Computed values

At the r²SCAN+rVV10 level, rhodium (100) surface, bare before adsorption, with 10.5 × 10¹⁴ F atoms/cm² adsorbed (periodic surface cell, 1.15 nm² in area) (remark: its electronic state is in doubt) shows a mean Bader charge (added F bonded to 2 Rh) of -0.57 e and a mean F-Rh bond length (added F bonded to 2 Rh) of 2.040 Å.